{"formula": "bare W(110) surface", "case": "reaction [C6H5N]H* + Y(MeCp)3 → [C6H5N]Y(MeCp)2* + MeCpH (Y(MeCp)3 = tris(methylcyclopentadienyl)yttrium) at a full inhibitor layer of aniline (bound by aniline → C6H6N* + ½ H2; 2.7 per nm²), 1.48 nm² cell", "xc": "rev-vdW-DF2//r2SCAN+rVV10", "remark": "not checked against measurements", "transition-state energy (relative to the separated reactants) [eV]": 1.01, "activation barrier (from the adsorbed state) [eV]": 1.90, "reaction energy (from the separated reactants to the adsorbed products) [eV]": 0.22, "reaction energy (from the separated reactants to the separated products) [eV]": 0.88}
{"formula": "bare Ru(0001)", "case": "reaction RuO4 → RuO3* + O* at a full inhibitor layer of 1-hexyne (bound by BuCCH → C6H9* + ½ H2; 6.3 per nm²), less one molecule per cell,, 1.57 nm² cell", "xc": "optB88-vdW//r2SCAN+rVV10", "remark": "not checked against measurements; a structure isn't fully relaxed; from a constrained structure, not a true saddle; the inhibitors move aside, over an unknown barrier; the top may be a constrained point on the way into the layer", "transition-state energy (relative to the separated reactants) [eV]": -0.53, "shift of the transition-state energy by the inhibitor (inhibited less uninhibited surface, each at its best site) [eV]": 4.03}
{"formula": "bare Mo(110) surface", "case": "reaction [C8H17O3P]H* + MoCl5 → [C8H17O3P]MoCl4* + HCl at a full inhibitor layer of octylphosphonic acid (bound by OctPO3H2 → PC8H18O3* + ½ H2; 5.9 per nm²), less one molecule per cell,, 1.54 nm² cell", "xc": "r2SCAN+rVV10", "remark": "not checked against measurements; a higher saddle may lie on the way; from a constrained structure, not a true saddle; the reference layer relaxed to a lower form", "transition-state energy (relative to the separated reactants) [eV]": -0.60}
{"formula": "w-CoO(0001) with a bridging OH density of 5.7 × 10¹⁴ cm⁻² (Co native oxide model)", "case": "reaction C3H9OSi* + H2 → C3H10OSi + H* at a full inhibitor layer of (dimethylamino)trimethylsilane (bound by SiMe3(NMe2) + H* → SiC3H9* + C2H7N; 2.8 per nm²), 1.40 nm² cell", "xc": "r2SCAN+rVV10", "remark": "this method missed its lab check on layers' densities and losses", "transition-state energy (relative to the separated reactants) [eV]": 0.71, "largest barrier from a minimum on the path itself [eV]": 0.64, "reaction energy (from the separated reactants to the adsorbed products) [eV]": 0.60, "reaction energy (from the separated reactants to the separated products) [eV]": 1.67, "desorption energy of the gaseous product [eV]": 1.07}
{"formula": "a-SiO2 (4.1 OH/nm²)", "case": "reaction O-H* + GaMe3 → O-GaMe2* + CH4 (GaMe3 = trimethylgallium) at a full inhibitor layer of (dimethylamino)trimethylsilane (bound by SiMe3(NMe2) + H* → SiC3H9* + C2H7N; 2.8 per nm²), less one molecule per cell,, 1.45 nm² cell", "xc": "HSE06-D3(BJ)//r2SCAN+rVV10", "remark": "not checked against measurements; one patch of a glass that a learned potential made; the slab has a lower form", "transition-state energy (relative to the separated reactants) [eV]": 0.33, "activation barrier (from the adsorbed state) [eV]": 0.96, "shift of the transition-state energy by the inhibitor (inhibited less uninhibited surface, each at its best site) [eV]": 0.70, "reaction energy (from the separated reactants to the adsorbed products) [eV]": -1.63, "reaction energy (from the separated reactants to the separated products) [eV]": -1.41}
{"formula": "a-HfO2 (6.7 OH/nm²)", "case": "reaction O-H* + HfCp(NMe2)3 → O-Hf(C5H5)(NMe2)2* + HNMe2 (HfCp(NMe2)3 = (cyclopentadienyl)tris(dimethylamido)hafnium) at a full inhibitor layer of 1,2,4-triazole (bound by triazole + OH* → C2H2N3* + H2O; 4.2 per nm²), 1.19 nm² cell", "xc": "optB88-vdW//r2SCAN+rVV10", "remark": "not checked against measurements; a surface atom is drawn up, over an unknown barrier; from a constrained structure, not a true saddle; one patch of a glass that a learned potential made", "transition-state energy (relative to the separated reactants) [eV]": 1.26, "activation barrier (from the adsorbed state) [eV]": 2.44, "shift of the transition-state energy by the inhibitor (inhibited less uninhibited surface, each at its best site) [eV]": 3.00}
{"formula": "amorphous Si2N2O surface terminated with 1.7 NH2, 3.4 OH and 3.4 NH groups per nm²", "case": "reaction O-[C3H9Si]* + Ru(EtCp)2 → O-Ru(EtCp)* + [C3H9Si]EtCp (Ru(EtCp)2 = bis(ethylcyclopentadienyl)ruthenium) at a full inhibitor layer of (dimethylamino)trimethylsilane (bound by SiMe3(NMe2) + H* → SiC3H9* + C2H7N; 2.5 per nm²), 1.18 nm² cell", "xc": "HSE06-D3(BJ)//r2SCAN+rVV10", "remark": "not checked against measurements; from a constrained structure, not a true saddle; its edge-sharing tetrahedra may be unusually reactive; one patch of a glass that a learned potential made; the slab has a lower form", "transition-state energy (relative to the separated reactants) [eV]": 4.94, "activation barrier (from the adsorbed state) [eV]": 5.64}
{"formula": "hydroxylated hexagonal La2O3(0001), with 10.0 OH per nm²", "case": "reaction [C4H9S]* + Ru(tmm)(CO)3 → [C4H9S]Ru(tmm)(CO)2* + CO (Ru(tmm)(CO)3 = tricarbonyl(trimethylenemethane)ruthenium) at a full inhibitor layer of butanethiol (bound by BuSH + OH* → C4H9S* + H2O; 5.8 per nm²), 1.20 nm² cell", "xc": "ωB97M-V//r2SCAN+rVV10", "remark": "not checked against measurements; from a constrained structure, not a true saddle; the slab has a lower form; the surface has many forms, and lower ones may exist", "transition-state energy (relative to the separated reactants) [eV]": 5.74, "activation barrier (from the adsorbed state) [eV]": 6.16}
{"formula": "amorphous Al2O3 with 7.2 OH per nm²", "case": "reaction GaCl3 → GaCl2* + Cl* at a full inhibitor layer of aniline (bound by aniline + OH* → C6H6N* + H2O; 4.5 per nm²), 1.11 nm² cell", "xc": "HSE06-D3(BJ)//r2SCAN+rVV10", "remark": "not checked against measurements; one patch of a glass that a learned potential made; the slab has a lower form", "transition-state energy (relative to the separated reactants) [eV]": 0.38, "activation barrier (from the adsorbed state) [eV]": 1.02, "shift of the transition-state energy by the inhibitor (inhibited less uninhibited surface, each at its best site) [eV]": 2.23}
{"formula": "bare Cu(111) surface", "case": "reaction CoCp(CO)2 → Co(CO)2* + C5H5* (CoCp(CO)2 = dicarbonyl(cyclopentadienyl)cobalt) at a full inhibitor layer of aniline (bound by aniline → C6H6N* + ½ H2; 5.4 per nm²), 1.48 nm² cell", "xc": "optB88-vdW//r2SCAN+rVV10", "remark": "not checked against measurements; a surface atom is drawn up, over an unknown barrier; from a constrained structure, not a true saddle; its electronic state is in doubt", "transition-state energy (relative to the separated reactants) [eV]": 2.32, "activation barrier (from the adsorbed state) [eV]": 2.85, "shift of the transition-state energy by the inhibitor (inhibited less uninhibited surface, each at its best site) [eV]": 2.71}
{"formula": "wurtzite-phase ZnO(0001) hydroxylated to a coverage of 5.6 bridge-bonded OH per nm²", "case": "reaction [C6H5N]H* + Ru(EtCp)2 → [C6H5N]Ru(EtCp)* + EtCpH (Ru(EtCp)2 = bis(ethylcyclopentadienyl)ruthenium) at a full inhibitor layer of aniline (bound by aniline + OH* → C6H6N* + H2O; 4.9 per nm²), less one molecule per cell,, 1.44 nm² cell", "xc": "optB88-vdW//r2SCAN+rVV10", "remark": "not checked against measurements; from a constrained structure, not a true saddle; the polar slab has an unscreened field", "transition-state energy (relative to the separated reactants) [eV]": 5.42, "activation barrier (from the adsorbed state) [eV]": 6.32}
{"formula": "bare Co(0001) surface", "case": "reaction [C5H14NSi]* + CoCp(CO)2 → C5H5* + [C5H14NSi]Co(CO)2* (CoCp(CO)2 = dicarbonyl(cyclopentadienyl)cobalt) at a full inhibitor layer of (dimethylamino)trimethylsilane (bound by SiMe3(NMe2) → SiC5H14N* + ½ H2; 2.0 per nm²), less one molecule per cell,, 1.47 nm² cell", "xc": "optB88-vdW//r2SCAN+rVV10", "remark": "not checked against measurements; from a constrained structure, not a true saddle", "transition-state energy (relative to the separated reactants) [eV]": -0.09, "activation barrier (from the adsorbed state) [eV]": 2.63}
{"formula": "clean TiN (100) facet", "case": "reaction MoO2Cl2 → MoO2Cl* + Cl* at a full inhibitor layer of CF3C2H4SH (bound by CF3C2H4SH → C3H4SF3* + ½ H2; 5.6 per nm²), 1.78 nm² cell", "xc": "rev-vdW-DF2//r2SCAN+rVV10", "remark": "not checked against measurements; the top may be a constrained point on the way into the layer", "transition-state energy (relative to the separated reactants) [eV]": 3.61, "shift of the transition-state energy by the inhibitor (inhibited less uninhibited surface, each at its best site) [eV]": 6.86}
{"formula": "OH/H-terminated Si(100)-(2×1) (one of each per dimer, all OH on the same side of the dimer row)", "case": "reaction Ru(tmm)(CO)3 → Ru(tmm)(CO)2* + CO (Ru(tmm)(CO)3 = tricarbonyl(trimethylenemethane)ruthenium) at a full inhibitor layer of (dimethylamino)trimethylsilane (bound by SiMe3(NMe2) + H* → SiC3H9* + C2H7N; 3.4 per nm²), less one molecule per cell,, 1.18 nm² cell", "xc": "HSE06-D3(BJ)//r2SCAN+rVV10", "remark": "not checked against measurements; from a constrained structure, not a true saddle", "transition-state energy (relative to the separated reactants) [eV]": 1.24, "activation barrier (from the adsorbed state) [eV]": 2.02, "shift of the transition-state energy by the inhibitor (inhibited less uninhibited surface, each at its best site) [eV]": 0.09}
{"formula": "bare Pt(111) surface", "case": "reaction Ru(acac)3 → Ru(acac)2* + acac* (Ru(acac)3 = tris(acetylacetonato)ruthenium), 1.67 nm² cell", "xc": "RPBE//r2SCAN+rVV10", "remark": "r2SCAN+rVV10 missed its lab check on barriers; a higher saddle may lie on the way; its electronic state is in doubt; the saddle may be that of another motion", "transition-state energy (relative to the separated reactants) [eV]": 2.84}
{"formula": "hydroxylated m-ZrO2(-111) with 4.5 bridging OH/nm²", "case": "reaction O-H* + HfCl4 → O-HfCl3* + HCl at a full inhibitor layer of acetic acid (bound by AcOH + OH* → C2H3O2* + H2O; 4.5 per nm²), less one molecule per cell,, 1.33 nm² cell", "xc": "ωB97M-V//r2SCAN+rVV10", "remark": "not checked against measurements", "transition-state energy (relative to the separated reactants) [eV]": -1.89, "activation barrier (from the adsorbed state) [eV]": 0.71, "shift of the transition-state energy by the inhibitor (inhibited less uninhibited surface, each at its best site) [eV]": 0.52, "reaction energy (from the separated reactants to the adsorbed products) [eV]": -1.91, "reaction energy (from the separated reactants to the separated products) [eV]": -1.22}
{"formula": "model Ru native oxide: disordered RuO2 overlayer on Ru(0001), 3.8 OH per nm²", "case": "reaction [C4H9S]* + Hf(NMe2)4 → NMe2* + [C4H9S]Hf(NMe2)3 (Hf(NMe2)4 = tetrakis(dimethylamido)hafnium) at a full inhibitor layer of butanethiol (bound by BuSH + OH* → C4H9S* + H2O; 3.8 per nm²), 1.57 nm² cell", "xc": "rev-vdW-DF2//r2SCAN+rVV10", "remark": "not checked against measurements; from a constrained structure, not a true saddle; its electronic state is in doubt; one patch of a glass that a learned potential made", "transition-state energy (relative to the separated reactants) [eV]": 0.95, "activation barrier (from the adsorbed state) [eV]": 1.69}
{"formula": "bare Rh(111) surface", "case": "reaction [C4H9S]* + Hf(NMe2)4 → NMe2* + [C4H9S]Hf(NMe2)3 (Hf(NMe2)4 = tetrakis(dimethylamido)hafnium) at a full inhibitor layer of butanethiol (bound by BuSH → C4H9S* + ½ H2; 7.0 per nm²), less one molecule per cell,, 0.99 nm² cell", "xc": "r2SCAN+rVV10", "remark": "not checked against measurements; a surface atom is drawn up, over an unknown barrier; an inhibitor lifts off the surface, over an unknown barrier; from a constrained structure, not a true saddle; r2SCAN+rVV10's magnetism here may be an artefact; the reference layer relaxed to a lower form", "transition-state energy (relative to the separated reactants) [eV]": 3.18, "activation barrier (from the adsorbed state) [eV]": 3.82}